Computed values

We ran r2SCAN meta-GGA on the tetragonal Ti₅Ru₃(110) surface (P4/mmm) (slab thickness = 6.5 Å) and found that its density of states within about 0.2 eV of the Fermi level is 0.771 states/eV per atom. When tetragonal Sc₅As₄Se (I4/m) is calculated with HSE06 hybrid DFT, the density of states within about 0.2 eV of the Fermi level is 0.181 states/eV per atom. We ran HSE06+D3(BJ) on a 2D sheet of rhombohedral Ti₂SbTe₂ (R3̄m) (number of layers: 2) and found that its density of states within about 0.2 eV of the Fermi level is 0.428 states/eV per atom. We ran r2SCAN meta-GGA on the monoclinic La₂PtGa(010) surface (P2₁/m) (slab thickness = 13.0 Å) and found that its density of states within about 0.2 eV of the Fermi level is 0.957 states/eV per atom.